Computed values

Ni_{Ti} in rutile TiO2 (P4_2/mnm) (charge +1, spin 1/2, about C1 symmetry, nucleus: Ti with 6 O at 1.82 to 2.24 Å, 2.24 Å from the atom with the most spin) was studied in DD-PBE0 on HSE06 geometries (remark: hardly checked against measurements for such a metal; this charge is never the stable one; the ground state is unsure), where its isotropic hyperfine parameter a for ⁴⁷Ti equals 1.76 MHz and its ⁴⁷Ti anisotropic hyperfine coupling b (A∥ = a + 2b) equals -0.08 MHz.
The Zn_{Al}–Ti_{Al} center in wurtzite AlN (P6_3mc) (charge -1, spin 1/2, about Cs symmetry, nucleus: Ti with 4 N at 1.90 to 2.10 Å, part of the defect and with the most spin) was studied in PBEsol on HSE06 geometries (remark: transition-metal guests' couplings missed their lab check; much of the isotropic part may be the PAW potential's error; the orbital term is left out, and may be large), where its isotropic hyperfine parameter a for ⁴⁷Ti equals 28.6 MHz.